When a free-standing HfO2 slab (parent phase: monoclinic P21/c, orientation: (110), cation layers: 8) (surface excess of 1 O per 38 Å² on each side, as peroxo species) is calculated with r2SCAN+rVV10 (remark: not checked against measurements), the change from the bulk in the spacing between cation layers 1 and 2 (counted from the surface, mean of both faces) is -18.2 %, the change from the bulk in the spacing between cation layers 2 and 3 (counted from the surface, mean of both faces) is 7.2 %, the change from the bulk in the spacing between cation layers 3 and 4 (counted from the surface, mean of both faces) is -4.2 % and the change from the bulk in the spacing between cation layers 4 and 5 (counted from the surface, mean of both faces) is 2.4 %.

When a free-standing (101) slab of polar orthorhombic (Pca21) Hf0.5Zr0.5O2 with 8 cation layers (polar axis [001], Hf planes alternating with Zr planes, adsorbed F⁻ (positive face) and H⁺ (negative face), each at a coverage of 1 per 37 Å²) is calculated with r2SCAN+rVV10 (remark: not checked against measurements), the change from the bulk in the spacing between cation layers 1 and 2 (counted from the polarization's positive face) is -8.5 %, the change from the bulk in the spacing between cation layers 2 and 3 (counted from the polarization's positive face) is 0.7 %, the change from the bulk in the spacing between cation layers 3 and 4 (counted from the polarization's positive face) is 0.0 %, the change from the bulk in the spacing between cation layers 4 and 5 (counted from the polarization's positive face) is 0.5 %, the change from the bulk in the spacing between cation layers 5 and 6 (counted from the polarization's positive face) is -1.9 % and the change from the bulk in the spacing between cation layers 6 and 7 (counted from the polarization's positive face) is 4.9 %.

We ran r2SCAN+rVV10 on a free-standing (011) film of 8 cation layers cut from monoclinic (P21/c) ZrO2 (with 1 H2O taken up on each face per 38 Å² cell) (remark: not checked against measurements) and found that its change from the bulk in the spacing between cation layers 1 and 2 (counted from the surface, mean of both faces) is -8.1 %, its change from the bulk in the spacing between cation layers 2 and 3 (counted from the surface, mean of both faces) is 2.9 %, its change from the bulk in the spacing between cation layers 3 and 4 (counted from the surface, mean of both faces) is -1.2 % and its change from the bulk in the spacing between cation layers 4 and 5 (counted from the surface, mean of both faces) is 0.9 %.